| Compound | Space group | System | Theory | Remark | Result |
|---|---|---|---|---|---|
| HfZrO4 | Pc | Ta dopant on a Hf site complexed with an interstitial H atom (Ta_Hf–H_i), polar orthorhombic phase, Hf and Zr in alternate (001) planes, charge -1, C1 symmetry, local vibrational mode: the highest of 3, mainly a stretch of Ta-H | r²SCAN | - | Δω_harm (H→D at the defect) -477.4 cm^-1; ν(H)/ν(D) (harmonic, H → D at the defect) 1.404 |
| ferroelectric orthorhombic HfO2 | - | C dopant on an O site complexed with an Y dopant on a Hf site (CO–YHf), charge 0, at a 4-fold site of O, C1 symmetry, local vibrational mode: the only one, mainly a stretch of O-C | r²SCAN | its lab check passed, but had no case like this | ¹²C→¹³C isotope shift of the harmonic frequency for the defect's C atom -21.1 cm^-1; harmonic isotopic shift on replacing ¹⁶O with ¹⁸O at a site 1.46 Å from the defect's C -18.0 cm^-1 |
| GaN | - | Ge dopant on a Ga site complexed with a Mg dopant on a Ga site (GeGa–MgGa), charge 0, C1 symmetry, local vibrational mode: the 2nd highest of 4, in a phonon gap | r²SCAN | its lab check passed, but had no case like this | harmonic isotopic frequency shift on replacing ²⁴Mg with ²⁶Mg at the defect's Mg site -5.9 cm^-1 |
| GaAs | - | N dopant on an As site complexed with an O dopant on an As site (NAs–OAs), charge +1, Cs symmetry, local vibrational mode: the 4th highest of 6, shared by the defect's N and O | r²SCAN | - | Δω_harm (¹⁴N → ¹⁵N at the defect N) -10.4 cm^-1; change in harmonic vibrational frequency upon ¹⁸O labeling of the ¹⁶O atom of the defect -16.5 cm^-1 |
| bixbyite In2O3 | Ia-3 | N dopant on an O site complexed with a Si dopant on an In site (NO–SiIn), charge +4, C1 symmetry, local vibrational mode: the 5th highest of 6 found about its light atoms | r²SCAN | its lab check passed, but had no case like this; the defect has a further local mode, which wasn't calculated | harmonic vibrational frequency shift on substituting ³⁰Si for the defect's ²⁸Si -1.2 cm^-1; Δω_harm (¹⁴N → ¹⁵N at the defect N) -11.9 cm^-1; harmonic isotopic shift on replacing ¹⁶O with ¹⁸O at a site 1.44 Å from the defect's N -14.3 cm^-1 |
| zinc-blende SiGe | F-43m | interstitial O next to interstitial O, an ordered alloy, charge 0, Cs symmetry, local vibrational mode: the 2nd highest of 7, mainly a stretch of Si-O | r²SCAN | - | ¹⁶O → ¹⁸O isotope shift of the harmonic frequency (both defect O atoms substituted) -40.5 cm^-1; ²⁸Si→³⁰Si isotope shift of the harmonic frequency for one Si atom 1.61 Å from the defect's O -7.7 cm^-1 |
| AlAs | - | O dopant on an As site complexed with an interstitial H atom (O_As–H_i), charge +2, Cs symmetry, local vibrational mode: the highest of 7, mainly a stretch of O-H | r²SCAN | - | Δω_harm (H→D at the defect) -951.4 cm^-1; ν(H)/ν(D) (harmonic, H → D at the defect) 1.374; change in harmonic vibrational frequency upon ¹⁸O labeling of the ¹⁶O atom of the defect -11.2 cm^-1 |
| molybdenite (MoS2) | P63/mmc | F dopant on a S site complexed with an O dopant on a S site (FS–OS), 2H polytype, at the measured lattice, charge 0, Cs symmetry, local vibrational mode: the highest of 4 | r²SCAN | - | change in harmonic vibrational frequency upon ¹⁸O labeling of the ¹⁶O atom of the defect -23.2 cm^-1 |